Rb₃Na₂Br₅ [I4/mmm], biaxially strained by +4.5% in the (001) plane
functional: r²SCAN+D3(BJ)
electron band mass: 0.40 m0

Ge₃Si₅ [Pmm2], (001) in-plane biaxial strain of +3%, no out-of-plane cell relaxation
functional: Tersoff (force field)
lowest optical phonon frequency at Γ (imaginary shown as negative): 115.7 1/cm

CsCl-type MnZn, biaxially strained by +1.6% in the (001) plane
functional: r²SCAN
magnetization M: 0.00 μB/atom

HfGeSi2O8 [I-4m2], on the lattice of HfSnSi2O8
functional: PBE
average nearest-neighbor distance ⟨d_NN⟩: 1.736 Å
average of the 8 shortest interatomic distances from the Ge site: 2.182 Å